First-principles data

Gd0.75Er0.25VO4 (I41/amd), random alloy by r²SCAN → mean magnitude of ms(Gd) within atomic spheres, neglecting the 4f moments on Er 6.87 Bohr magnetons